At the r2SCAN+rVV10 level, the reaction O-H* + P(NMe2)3 → O-P(NMe2)2* + HNMe2 (first ligand exchange) on hydroxylated α-cristobalite SiO2(101) with 4.9 single silanols per nm² (A = 1.63 nm² per surface cell) shows a length of the new P-O bond in the product of 1.62 Å.